Formula; Symmetry; System; Functional; Remark; Result
dissociation of adsorbed CH3OH into CH2OH* and H* on Ru(10-15) bearing 1.2 2,3-dimethyl-1,3-butadiene per nm²; -; 1.69 nm² cell, dmbd: 2,3-dimethylbutadiene; RPBE//rev-vdW-DF2; -; "activation barrier relative to the adsorbed reactant 0.61 eV; reverse barrier referenced to the products adsorbed separately 0.97 eV"
α-quartz SiO2; -; sodium-germanium pair (Na_i–Ge_Si), 0 charge state, S = 1/2, symmetry close to C1; DD-PBE0 on HSE06 geometries; this charge is never the stable one; "total germanium spin population 0.53 electrons; total sodium spin population 0.00 electrons; total oxygen spin population 0.46 electrons; total silicon spin population 0.01 electrons"
ordered Hf0.5Zr0.5O2; #7; lanthanum-lanthanum pair (La_Zr–La_Zr), polar orthorhombic phase, Hf and Zr in alternate (001) planes, charge -1, spin 1/2, about C1 symmetry, nucleus: Zr with 7 O at 2.02 to 2.28 Å, 2.12 Å from the atom with the most spin; DD-PBE0 on HSE06 geometries; this charge is never the stable one; "e²qQ/h (⁹¹Zr) 39.8 MHz; integrated spin magnetization in the atom's Voronoi volume -0.013 electrons"
aqueous cleavage of the Si-Si bond of SiH(NH2)2-SiH3 (a cluster model of silicon-rich nitride) by water; -; neat H₂O, associative path, 3 added explicit H₂O; PBE0-D3(BJ)/SMD//B3LYP-D4; this method missed its lab check; "relative free energy ΔG of the adduct INT3 at 25 °C with the separated reactants as reference -21.7 kJ/mol; Gibbs energy of the fourth transition state relative to the separated reactants (Si-Si breaks, 25 °C) 9.0 kJ/mol; relative Gibbs energy of intermediate 4 with respect to the separated reactants, with the bond broken and a new group attached to the center, at 25 °C -26.7 kJ/mol; G(TS5) − G(separated reactants) for H transfer at 25 °C -22.2 kJ/mol; Gibbs free energy of the product complex relative to the separated reactants at 25 °C -107.3 kJ/mol"
CH3F surface species on a Mo5Si3(110) slab with silicon termination; -; -; RPBE//rev-vdW-DF2; the same calculation in rev-vdW-DF2 missed its lab check; "surface binding energy of the adsorbate, E_b (negative if bound) 0.14 eV; ΔE_form with CH4, HF and H2 gases as the energy reference 1.35 eV"
conversion of Si(CH3)2(OSiH3)(CH2CH2CF3) and H2O to Si(OH)(CH3)2(CH2CH2CF3) and SiH3(OH) in an aqueous medium; -; pure water as a continuum only, non-dissociated solutes at 1 mol/L; PBE0-D3(BJ)/SMD//B3LYP-D4; checked against only a few measurements; Gibbs free energy change for the reaction at 25 °C 10.0 kJ/mol
amorphous Ga-Zn oxide (Ga:Zn = 1:1); -; "O atom (bonded to 2 Ga and 1 Zn; 2.97 Å from the defect) at an O vacancy (charge +2; the missing O was bonded to 1 Ga and 2 Zn; nearest metals Ga at 2.3 Å, Zn at 2.4 Å, Zn at 2.9 Å, Ga at 2.9 Å and Ga at 3.1 Å)"; r2SCAN; "such values missed their lab check; a learned potential made the glass"; "C_Q(¹⁷O) 5.36 MHz; quadrupole asymmetry parameter η 0.30"
hydroxylated (001) surface of monoclinic HfO2 with 7.6 bridging OH groups per nm²; -; O atom (bonded to C) of intact adsorbed CO, surface coverage 0.95 nm⁻²; r²SCAN ΔSCF on r²SCAN+rVV10 geometries; its lab check passed, but had no case like this; O 1s initial-state shift vs. the substrate line 3.73 eV
(22-43) boundary between twin-related grains of WC-type TaN; -; -; PBEsol + Landauer transport; "the same calculation in r2SCAN missed its lab check on pure metals' clean boundaries; sensitive to the cell, as the crystal has few channels; its magnetic state is unsure"; "specific resistance for spin-up electrons 160 fΩ m²; spin-down specific resistance 161 fΩ m²"
reaction Cr(CO)4(PH3)(g) + e⁻ → Cr(CO)3(PH3)⁺(g) + CO(g) + 2e⁻; -; -; PBE0-D3(BJ)//ωB97X-D3(BJ); "not checked against measurements; a ground state's spin is unsure"; minimum energy thermochemically required for the reaction at 0 K 8.01 eV
rutile GeO2; #136; niobium-on-germanium substitution, ground-state structure at each charge state q; DD-r²SCAN; not checked against measurements; "V_rel (q = +1, E_F = VBM) 7.4 Å3; relaxation volume of the defect with charge +1, electron chemical potential at the CBM 15.7 Å3; gradient of formation energy against tensile biaxial strain, (001) plane, charge +1, p-type limit (E_F at VBM) -135 meV/%; formation energy change per unit tensile strain under [100] uniaxial stress, q = +1, E_F at the valence band maximum -35 meV/%"
MgO; -; sodium-boron pair (Na_Mg–B_Mg), charge +1, spin 1/2, about C1 symmetry, nucleus: Na with 6 O at 2.20 to 2.28 Å, part of the defect, 2.27 Å from the atom with the most spin; DD-PBE0 on HSE06 geometries; the isotropic part lacks core polarization; "a_iso(²³Na) -1.60 MHz; b(²³Na) [A∥ = a + 2b] 2.62 MHz"
(10-10) face of β-Si3N4 (4.5 NH2 + 4.5 NH per nm²) after adsorption of 3.0 HCl per nm²; -; in-plane supercell area: 1.32 nm2; r²SCAN+rVV10; -; "q_Si from Bader analysis before modification, averaged over surface Si that will bond to 1 added Cl 3.21 e; mean Bader charge of surface Si bonded to 1 added Cl, after modification 3.17 e; ⟨d(Si–N)⟩ of the intact back bonds before modification for surface Si bonded to 1 of the added Cl atoms 1.733 Å; average length of the unbroken Si–N back bonds after surface modification, for surface Si atoms with 1 added Cl attached 1.719 Å"
4H-SiC; -; beryllium-on-silicon substitution, 4H polytype, charge 0, spin 1, on the hexagonal site of Si, about Cs symmetry, nucleus: C with 3 Si at 1.87 Å and 1 Be at 2.07 Å, with the most spin, mean of 2 alike; DD-PBE0 on HSE06 geometries; -; "isotropic ¹³C hyperfine coupling constant 22.8 MHz; b(¹³C) (where A∥ = a + 2b) 17.7 MHz; integrated spin magnetization in the atom's Voronoi volume 0.392 electrons"
the reaction Si3H8* + I* → SiH3SiH2SiH2* + HI* on Si-terminated Mo3Si(110) precovered with 5.9 I per nm²; -; 1.35 nm² cell; rev-vdW-DF2; the layer rearranges into a higher form than its reference, and a lower one may exist; "TS Si···H distance (bond cleavage) 2.37 Å; H-I separation at the saddle point for the nascent bond 1.72 Å; imaginary frequency of the transition state (magnitude, rigid slab) 10 cm^-1; Q_ads^TS (Bader, net) 0.03 e; change in forward activation energy on including zero-point energy -0.06 eV"
cassiterite (SnO2); -; nitrogen-indium pair (N_O–In_Sn), ground-state structure at each charge state q; r2SCAN; "the pair may not be bound; the supercell may bias an open shell's anisotropy; not checked against measurements"; "algebraically smallest eigenvalue of P_ij, the elastic dipole tensor, in the -1 charge state with E_F at the valence-band edge (positive if the crystal expands) 6.8 eV; middle principal elastic dipole moment at charge -1, Fermi level at VBM (sign convention: positive expands the crystal) 10.9 eV; highest principal component of the elastic dipole tensor, P_max (charge state -1, Fermi level at the valence band maximum, positive for expansion of the host) 12.6 eV"
a-HfO2 on a-InGaZnO4; -; "Ga atom (bonded to 5 O at 1.88 to 2.05 Å; 2.4 Å from the defect's centre; 2.6 Å into the amorphous InGaZnO4 from the interface) at an O vacancy (charge +2; 0.9 Å into the amorphous InGaZnO4 from the interface) in a stack"; PBEsol ΔSCF on HSE06 geometries; "atoms' shifts narrowly missed their lab check; one small model of the interface; includes a wider rearrangement of the stack"; "change in the same atom's Ga 2p binding energy on introducing the defect 0.51 eV; ΔE_B^initial(Ga 2p) vs. the same atom without the defect 0.56 eV; Ga 2p chemical shift due to final-state effects, relative to the same atom in the defect-free system -0.05 eV"
(100)-oriented silicon with 13.5 × 10¹⁴ fluorine atoms/cm² added to its bare p(2×2) asymmetric-dimer surface; -; one impact of a neutral 75 eV Ar atom, impinging along the normal, aimed 0.1 Å from the highest Si, with the line 1.30 Å from an F atom 0.8 Å over the top and 1.50 Å from an F atom 0.6 Å over the top, surface at 0 K; RPBE molecular dynamics; "not checked against measurements; one trajectory, not a mean"; "reflected Ar kinetic energy 1.50 eV; retained energy fraction of reflected Ar 2.0 %"
Al(CH3CH(CH2)CH3)2(Me-amd) adsorbed on Al-terminated θ-CuAl2(001); -; Me-amd: N,N'-dimethylacetamidinate; optB88-vdW//rev-vdW-DF2; the same calculation in rev-vdW-DF2 missed its lab check on binding energies; "harmonic free energy of adsorption at 10 Pa and 300 °C -0.01 eV; harmonic free energy of adsorption at 10 Pa and 400 °C 0.35 eV"
fluorinated α-Al2O3(0001) with 10.2×10¹⁴ F/cm²; -; reaction Al* + 3 F* + 2 Hacnac(g) → Al vacancy + AlF(acnac)2(g) + 2 HF(g) (acnac = 4-iminopent-2-en-2-olate) at a top Al atom (originally bonded to 3 F and 3 O), on a reconstructed surface, cell area 1.37 nm²; rev-vdW-DF2//r²SCAN+rVV10; "r2SCAN+rVV10 missed its lab check on which materials etch; the surface has many rebuilt forms, and lower ones may exist"; ΔE_overall per atom removed 3.39 eV
gaseous PMe2(NEtMe); -; name: (ethylmethylamino)dimethylphosphine; binary-encounter-Bethe (BEB) theory on G0W0 levels//ωB97X-D3(BJ); not checked against measurements; "rate coefficient for ionization by electron impact (Maxwell–Boltzmann distribution, k_BT_e = 2 eV) 7.7e-16 m³/s; rate coefficient for ionization by electron impact (Maxwell–Boltzmann distribution, k_BT_e = 3 eV) 5.3e-15 m³/s; rate coefficient for ionization by electron impact (Maxwell–Boltzmann distribution, k_BT_e = 5 eV) 3.2e-14 m³/s; rate coefficient for ionization by electron impact (Maxwell–Boltzmann distribution, k_BT_e = 10 eV) 1.6e-13 m³/s"
amorphous mixed oxide of indium, gallium and zinc in the atomic proportions 3:2:1; -; "In atom (with a share of the trapped electrons; neighbours O at 2.12, 2.21, 2.22 and 2.34 Å; H at 2.11 Å; nearest metal Ga at 2.53 Å; 1.82 Å from the defect) at an O vacancy holding one H (charge -1; as H on metal; the missing O was bonded to 2 In and 1 Ga; nearest metals Ga at 1.7 Å, In at 1.8 Å, In at 2.2 Å, Ga at 3.1 Å and Ga at 3.4 Å)"; r2SCAN; "a learned potential made the glass; it may ionize in a larger cell; metals trap two of the electrons, and in HSE06 such forms are almost never as stable as charge +1"; change in s-orbital occupation in the atomic sphere relative to the same atom in the defect-free structure 0.10
Ag atom inserted into amorphous Zn2SiO4; -; E_F = E_CBM − E_g/2; r²SCAN+rVV10 on r²SCAN geometries; "not checked against measurements; a learned potential made the glass"; equilibrium charge state 1 e
amorphous mixed oxide of indium, gallium and zinc in the atomic proportions 10:1:1; -; In atom (bonded to 6 O at 2.09 to 2.40 Å) (the lower in coupling of 2 such), defect-free quenched configuration #6; HSE06 on r²SCAN geometries; "such values missed their lab check, which had only other elements; a learned potential made the glass"; ¹¹⁵In NQCC (C_Q) -151 MHz
F-adsorbed Ag(100) (θ = 9.0 F/nm², initially adsorbate-free surface); -; removal of one surface atom as Ag(g), in-plane supercell area: 1.33 nm2; r²SCAN+rVV10; "not checked against measurements; an upper bound"; lowest removal energy found among the sites, with any ligands supplied by the surface 3.80 eV
adsorbate-free Pt(111); -; "surface Pt atom (bonded to 9 Pt, and to Ti of the adsorbate; level with the adsorbate-free surface's top heavy atom; one of 2 alike) beside the adsorbed product of the step TiCl3* → TiCl2* + Cl* (earlier: TiCl4 dissociates at its bond to Cl), surface coverage 0.94 nm⁻²"; RPBE ΔSCF on r²SCAN+rVV10 geometries; "its lab check passed, but had no case like this; the program warned about the relaxation's electronic state; the product may have lower forms"; "BE(Pt 4f7/2) relative to the Fermi edge with single-line experimental calibration 70.72 eV; Pt 4f7/2 relative binding energy (substrate line set to zero) -0.34 eV"
Ga vacancy near the HfO2/GaAs(110) interface; -; 3.3 Å into the GaAs from interface 2, the lower (110) face of GaAs against HfO2, at a site bonded to 4 As, Fermi level at the VBM of GaAs, against α-Ga; HISS; "one site in one model; includes a wider rearrangement of the stack; not converged with the cell's size; a hybrid's energy for a metal is a doubtful reference; not checked against measurements"; ΔE_f, charge state +2 3.19 eV
Mo; #229; cleavage along a (100) plane doped with Bi at Mo sites, Bi areal density 2.52 nm⁻², i.e. 1 per 4 in-plane primitive cells, uncharged cell, interlayer spacing 1.58 Å at the cut; r2SCAN; r2SCAN probably overstates the clean faces' magnetism; "rigid-body separation energy E_sep at a crack opening of 0.25 Å 0.374 J m-2; rigid-body separation energy E_sep at a crack opening of 0.45 Å 0.956 J m-2; rigid-body separation energy E_sep at a crack opening of 0.65 Å 1.623 J m-2; rigid-body separation energy E_sep at a crack opening of 0.9 Å 2.443 J m-2; rigid-body separation energy E_sep at a crack opening of 1.4 Å 3.803 J m-2; rigid-body separation energy E_sep at a crack opening of 2.2 Å 5.042 J m-2"
amorphous mixed oxide of indium, gallium and zinc in the atomic proportions 1:3:6; -; "Zn atom (bonded to 3 O; to 4 O without the defect; 2.99 Å from the defect) at an O vacancy holding two H (charge +2; as one H on metal and a hydroxyl; the missing O was bonded to 3 In and 1 Zn; nearest metals In at 2.2 Å, In at 2.4 Å, Zn at 2.5 Å, In at 3.1 Å and In at 3.2 Å)"; r2SCAN; "such values missed their lab check; a learned potential made the glass"; "⁶⁷Zn quadrupolar coupling constant C_Q 52.6 MHz; quadrupole asymmetry parameter η 0.40"
amorphous In-Ga-Zn oxide (In:Ga:Zn = 1:4:1); -; O atom (bonded to 2 In and 2 Ga at 1.87 to 2.44 Å), defect-free, quenched sample 6; r2SCAN; "such values missed their lab check; a learned potential made the glass"; "C_Q(¹⁷O) 3.05 MHz; quadrupole asymmetry parameter η 0.42"
a free-standing (001) film of 6 cation layers cut from monoclinic (P21/c) Hf0.5Zr0.5O2; -; Hf and Zr in alternate planes, 2×1 cell, bare, doped with 2 Y for Hf and 1 O vacancy per 53 Å² cell, dopants in the outermost cation layer at the face with the lower vacuum level before doping; LDA on r²SCAN+rVV10 geometries; the same calculation in r2SCAN+rVV10 missed its lab check; Y segregation energy relative to the slab centre (negative if favourable) -0.914 eV per Y
CH3 adsorbed on Al/Cu-terminated η2-CuAl(001) (axes b < c < a); -; -; rev-vdW-DF2; -; "smallest bond length between C of the adsorbate and Al of the surface 1.99 Å; C-H bond length of the adsorbed species 1.10 Å"